Computed values

| crystal | symmetry | method | remark | alloy formation enthalpy from the Fd-3m parent compounds SnS2 and SnO2 [meV per atom] |
|---|---|---|---|---|
| O1 S1 Sn1 | Imma, orthorhombic | DFT-LDA | doubtful: it includes the strain energy of another functional's geometry | 17.52 |
| O3 S1 Sn2 | R-3m, rhombohedral | MN15 | doubtful: it includes the strain energy of another functional's geometry | -14.58 |